Simulation summary

## Ti3Ni12Sb (P4/mmm)
r2SCAN results
N(EF) including spin-orbit coupling: 0.39 per eV per atom

## V4Mo3Ru (Pmmm)
r2SCAN results
mean Bader basin volume V_Bader of V: 10.3 Å³
mean Bader basin volume V_Bader of Mo: 17.4 Å³
mean Bader basin volume V_Bader of Ru: 18.7 Å³

## C14H20N6O8S2Zn (P-1)
r2SCAN+rVV10 results
closest Zn–N contact distance: 2.09 angstrom

## Ba2Pd6InB (R-3m)
r2SCAN results
bulk resistivity times mean free path along the axis where the product is largest: 24.7 ×10⁻¹⁶ Ω m²

## C16H10BrF3N2O (P-1)
r2SCAN+rVV10 results
E(VB) − E(VB−1): 0.00 eV

## ScZn2Al (P4/mmm)
r2SCAN results
Re εr at 633 nm wavelength: -2.4
imaginary part of the dielectric function at 633 nm: 15

## Ca2ScRh5Si2 (P4/mbm)
r2SCAN results
formation energy: -0.88 eV/atom

## LaPd2Sn2 (P21/m)
r2SCAN results
Im ε_inter at ħω = 0.5 eV: 68
Im ε_inter at ħω = 0.75 eV: 37
Im ε_inter at ħω = 1 eV: 24
Im ε_inter at ħω = 1.25 eV: 19
Im ε_inter at ħω = 1.5 eV: 16
Im ε_inter at ħω = 2 eV: 13